- hexagonal As1 N2 Sb1 Ti4 (P-6m2): SevenNet-l3i5 (machine-learned potential) (remark: doubtful: it relaxed to a cell whose proportions differ from the given one's by over 8%; without LO-TO splitting) highest zone-center phonon frequency 510 cm-1